Calculated properties

PBEsol run on TiIr2PdSi4 [Pm] finished: density = 9.536 g/cc, average nearest-neighbor distance ⟨dNN⟩ = 2.464 Å, a = 4.994 Å, b-axis length = 3.949 Å, c-axis lattice parameter = 5.784 Å, angle β between the conventional lattice vectors a and c = 96.20 deg
PBEsol run on In2CuGeO6 [P-6m2], under biaxial strain of +2.4% in the (0001) plane finished: mean atomic volume = 11.9 Å³/atom
PBE run on fluorite-type CrH2 (remark: not the ground state) finished: DOS within ~0.2 eV of EF = 0.561 states/eV per atom, mean Fermi speed = 3.309 10⁵ m/s, spin polarization near the Fermi level = 21.07 %, Hill shear modulus = 101.2 GPa, Young's modulus E in the Hill approximation = 253.8 GPa, elastic stiffness constant C11 = 307.6 GPa
PBEsol run on Mg2Zn3S4Se [R3m], +4.5% biaxial strain in the (0001) plane finished: lattice strain Δd/d0 of the (0001) planes = -3.511 %
Stillinger-Weber (force field) run on ordered Cd0.2Hg0.8S [I-4m2] finished: mean atomic volume = 25.1 Å³/atom
PBEsol run on Zn5Fe5CdCa [P3m1] finished: density = 7.071 g/cc, average nearest-neighbor distance ⟨dNN⟩ = 2.526 Å, a = 4.983 Å, c-axis lattice parameter = 8.285 Å, average distance from the Fe site to its first coordination shell = 2.491 Å
PET-OMAD-S+D3(BJ) (machine-learned potential) run on MgTe [Fm-3m], +1.5% biaxial strain in the (001) plane finished: E(ε) − E(0) = 4.115 meV/atom, direction-averaged in-plane stress σip (positive for tension) = 1.710 GPa
PBEsol run on ordered Ge0.25Si0.75O2 [P3] finished: mean atomic volume = 16.3 Å³/atom
PBEsol run on rock-salt ZnO [Fm-3m], +1% biaxial strain in the (001) plane, other dimensions held finished: computed minimum direct band gap = 2.036 eV; vs experimental value: unstrained ZnO (wurtzite, P63mc): band gap = 3.37 eV (bulk)
HSE06@PBE run on Zn3CdS3Se [R3m], -0.5% strain applied along the [0001] axis finished: computed minimum direct band gap = 2.554 eV
r2SCAN+rVV10 run on BiY3O4Se2 [Amm2], under biaxial strain of -0.5% in the (010) plane finished: computed electronic band gap = 2.20 eV
vdW-DF2 run on PbAg2O2 [C2/c] finished: electron band mass = 0.76 m₀